Calculated properties

crystal & system & method & remark & result \\
\hline
SiHCl$_3$ on Si-terminated tetragonal WSi$_2$(112) in the presence of preadsorbed fluorine (14.5 × 10¹⁴ atoms/cm²) & periodic surface cell of 1.24 square nanometres & rev-vdW-DF2 & this method missed its lab check on clean surfaces; the surface itself rearranges; the layer rearranges into a lower form than its reference; the layer has a lower arrangement that the search missed; may include a further rebuilding of the surface & E$_{ads}$ (negative if bound) -0.39 eV; E$_{ads}$ − E$_{ads}$(clean surface), positive if weaker 0.01 eV \\
SiCl$_3$F on Si/Ti-terminated Ti$_5$Si$_3$(0001) & - & rev-vdW-DF2 & this method missed its lab check; the program warned about an electronic state & E$_{ads}$ (negative if bound) -2.38 eV; ΔE$_f$ [HF(g)/SiH$_4$(g)/HCl(g)/H$_2$(g) reference] -6.02 eV \\